Simulation summary

[DFT (PBEsol)] Ru3PtCu2Al6 [I4mm, no. 107]: bulk modulus B = 184 GPa
[DFT (PBEsol)] Cs3Br2Cl [Cmcm]: bulk modulus B = 13 GPa
[PET-OMat-S (machine-learned potential)] Be2Ge2PBi3 [C2, no. 5]: bulk modulus B = 50 GPa
[PET-OMat-S (machine-learned potential)] Zr3Rh2NiGa3 [P-62m]: bulk modulus B = 140 GPa
[EAM (force field)] Al5Ni [P4/mmm, no. 123]: bulk modulus B = 81 GPa
[DFT (PBEsol)] CaCu2Sn [P4/mmm, no. 123]: bulk modulus B = 69 GPa
[LDA+U] AuIrO2 [P6_3/mmc, no. 194]: bulk modulus B = 219 GPa
[DFT (PBEsol)] CaLaSi2 [Pmc21]: bulk modulus B = 67 GPa
[PET-OMAD-S (machine-learned potential)] Mo2IrRu5Al4 [I4/mmm, no. 139]: bulk modulus B = 237 GPa
[DFT (PBEsol)] ordered Hg0.5Zn0.5S0.5Te0.5 [I2_12_12_1, no. 24]: bulk modulus B = 55 GPa
[BEEF-vdW] LiIrSe2 [R-3m]: bulk modulus B = 59 GPa
[DFT (PBEsol)] Cu2HgSnS2Te2 [C2]: bulk modulus B = 61 GPa